{"formula": "MoSi2", "sg": "I4/mmm, no. 139", "case": "suspended (110)-oriented film, 2.94 nm in thickness,, 13 atomic layers, with 5.6 O atoms/nm² adsorbed in an ordered layer on the top face, 300 K, current along [1-1-1], by projection on atomic spheres", "xc": "r²SCAN", "share of the ballistic conductance carried by surface states (over 75% of their weight within 5 Å of the surface) [%]": 44}
{"formula": "aqueous cleavage of the Si-O bond of Si(OH)3-OB(OH)3⁻ (a cluster model of borosilicate glass) by two HF", "case": "3 further explicit waters, etchant at 1 mol/L, its parts already together, associative path", "xc": "r²SCAN-D4/SMD//B3LYP-D4", "remark": "this method missed its lab check; the change with temperature is unreliable", "log10 of the Eyring rate per bond in s⁻¹ (80 °C, 1 mol/L of preassociated etchant)": 2.9}